{"formula": "GaN (wurtzite), Sc content 8.33% of cation sites", "case": "(0001) film, biaxial strain ε = +3%, one quasi-random cation arrangement in a Ga44Sc4N48 cell", "xc": "LDA", "remark": "the same calculation in HSE06 missed its lab check", "calculated energy gap (counting any defect levels) [eV]": 1.90}
{"formula": "bare TiN(100)", "case": "F atom (bonded to Ti of the surface) of the adsorbed product of the step MoF6 → MoF5* + F*, coverage 0.86 per nm²", "xc": "r²SCAN ΔSCF on r²SCAN+rVV10 geometries", "remark": "not checked against measurements; the program warned about the relaxation's electronic state; may be in another magnetic state; the product may have lower forms; may include a change of magnetic state", "F 1s core-electron binding energy shift (ΔCEBE) relative to F bound to Mo in an isolated MoF6 molecule once the adsorbate-free substrate's work function is added [eV]": -7.28, "final-state effect on the F 1s core-electron binding energy shift from F bonded to Mo in gaseous MoF6, with energy scales aligned by adding the adsorbate-free surface's work function [eV]": -3.12}
{"formula": "Al0.83Sc0.17N (wurtzite), Ga content 33.3% of cation sites", "case": "fully relaxed, single Al24Ga16Sc8N48 SQS", "xc": "r2SCAN", "a-axis length [angstrom]": 3.203, "c-axis lattice constant [angstrom]": 5.101}
{"formula": "amorphous 3:2:1 indium-gallium-zinc oxide", "case": "O atom (bonded to 1 In and 2 Ga; to 2 Ga without the defect; 3.91 Å from the defect) at an O vacancy (charge +2; the missing O was bonded to 4 In; nearest metals In at 2.4 Å, In at 2.6 Å, In at 2.6 Å, In at 2.7 Å and Ga at 3.8 Å)", "xc": "r2SCAN", "remark": "not checked against measurements; a learned potential made the glass; without the cell's charged background, about 0.2 eV higher per unit of positive charge; with the core hole its sign may differ", "initial-state oxygen 1s core-electron binding energy minus its mean value in the film without defects [eV]": -0.20, "initial-state O 1s core-level binding energy shift relative to the same atom in the defect-free structure [eV]": -0.19}
{"formula": "one Ni atom on defect-free freestanding single-layer InSe", "xc": "RPBE on r²SCAN+rVV10 geometries", "remark": "the same calculation in r2SCAN+rVV10 missed its lab check", "E_ads at the most favorable site, referenced to the isolated atom, positive for binding [eV]": 3.20, "saddle-point energy for passing through, measured from the free-atom limit [eV]": -1.80}
{"formula": "gas-phase reaction GaMe2(vinyl) → GaMe2 + vinyl", "xc": "ωB97M(2)//PBE0-D3(BJ)", "remark": "not checked against measurements", "bond dissociation enthalpy, ΔH_298 [kJ mol⁻¹]": 360.3}
{"formula": "a 2-atom Ir cluster on α-cristobalite SiO2(101) with 4.9 NH2 per nm²", "case": "unreacted with the surface", "xc": "r²SCAN+rVV10", "remark": "this method missed its lab check; may include a change of the surface itself; rests on an intact structure that is metastable against reacting with the surface; the surface is metastable, as it has a lower form", "energy of the heaped or upright form less the flat-lying form [eV]": 0.32}
{"formula": "Ru", "sg": "P63/mmc", "case": "Br trapped at a vacancy, vacancies in equilibrium, under 1 bar each of HBr and H2, if no compound forms", "xc": "r²SCAN+rVV10 on rescaled r²SCAN geometries", "remark": "not checked against measurements", "log₁₀ ceq (dissolved Br atoms per host atom, T = 100 °C)": -64.5, "log₁₀ ceq (dissolved Br atoms per host atom, T = 400 °C)": -37.6, "log₁₀ ceq (dissolved Br atoms per host atom, T = 800 °C)": -25.0}